Calculated properties

| Formula | Space group | Case | Theory | Result |
|---|---|---|---|---|
| Hf₆ScGaN | No. 156 | - | r²SCAN | density of states within about 0.2 eV of the Fermi level 0.827 states/eV per atom; shear modulus (Hill average) 58.14 GPa; Young's modulus (Hill average) 149.5 GPa; elastic constant C11 188.5 GPa; elastic constant C12 89.24 GPa; elastic constant C13 70.05 GPa |
| LaPd₂SbAs | No. 129 | - | HSE | density of states within about 0.2 eV of the Fermi level 0.253 states/eV per atom |
| ScAuGa | P-6m2 | - | TM | density of states within about 0.2 eV of the Fermi level 0.612 states/eV per atom; mean Fermi velocity 4.700 10⁵ m/s |
| TiSe₂ | No. 186 | (0001) in-plane biaxial strain of -2% | r²SCAN+D3(BJ) | density of states within about 0.2 eV of the Fermi level 0.274 states/eV per atom; energy relative to the unstrained cell 9.041 meV/atom; mean in-plane stress, positive in tension -2.933 GPa |